Within PET-OMat-S (machine-learned potential), TiSnS4 [Pc] ((001) plane strained biaxially by +2.4%, remaining dimensions unchanged) (remark: doubtful: it relaxed to a cell whose proportions differ from the given one's by over 8%) is found to have an energy relative to the unstrained cell of 7.957 meV/atom and a mean in-plane stress, positive in tension of 2.349 GPa.